crystal, space group, system, theory, remark, result, experimental value
Pt₄In, "P4/mmm, #123", -, r2SCAN, -, volumetric mass density 18.59 g/cm³; energy above the lowest-energy combination of other phases 6 meV/atom; crystal binding energy relative to isolated atoms 5.37 eV atom⁻¹; DOS at EF 0.84 per eV per atom, -
(112)-oriented ScPd₂Al surface, "I4/mmm, #139", sites: 1, "RPA, on RPBE's structures", -, ΔE_H* (RPA) -0.56 eV; adsorption energy of CO in the random phase approximation -1.19 eV; RPA adsorption energy of H relative to that of CO 0.63 eV, -
(100)-oriented CoNi surface, "Pmma, #51", -, r2SCAN, -, work function φ 5.0 eV, -
MnGaO₃, "Ibca, #73", -, HSE06, -, V/N 10 Å3/atom, -
Ca2AgO2Cl, R-3m, -, r2SCAN, -, volumetric mass density 3.75 g/cm³; energy above the lowest-energy combination of other phases 12 meV/atom; crystal binding energy relative to isolated atoms 4.68 eV atom⁻¹, -
nickel(II) nitrate, "P2₁/c, #14", -, r2SCAN+U+rVV10, -, shear modulus μ 31 GPa; Young's modulus of elasticity 76 GPa, -
Ti3W2Si3, P63/mcm, -, r2SCAN, -, heat of formation -0.6 eV atom⁻¹, -
CaAl₂Te₃S, "R3m, #160", -, r2SCAN, -, net magnetic moment μ 0.0 μ_B/atom, -
SmCuO₂, "R3̄m, #166", -, DD-r2SCANH, 4f levels left out, "bandgap difference (lowest direct − fundamental, DD-r2SCANH) 0.09 eV", -
Ga₃PSe₂, "R3m, #160", -, HSE06, -, calculated minimum vertical gap between the valence and conduction bands 1.44 eV; bandgap calculated with spin–orbit coupling (SOC) 1.42 eV, -
Sr2La2Mg2TaSbO12, P21, (211) surface, r2SCAN, may be polar, surface formation energy 1.4 J/m2, -
ThSi₂N₄, "Pnma, #62", -, HSE06, -, calculated VBM–CBM gap 1.6 eV, -
KTaN2, R-3m, no spin, r2SCAN+rVV10, -, V/N 14 Å3/atom, -
IrSi₂, "C2/m, #12", -, PBEsol, -, volumetric mass density 9.37 g/cm³; energy above the lowest-energy combination of other phases 23 meV/atom; DOS at EF 0.14 per eV per atom, -
TeO2, P212121, -, r2SCAN+rVV10, -, bulk modulus K 35 GPa, "TeO2 (tetragonal, P41212): bulk modulus 44.92 GPa (293 K, adiabatic, Hill average from single-crystal constants, ultrasonic pulse)"
WCoNi2, I4/mmm, (111) surface, r2SCAN, -, surface formation energy 2.9 J/m2, -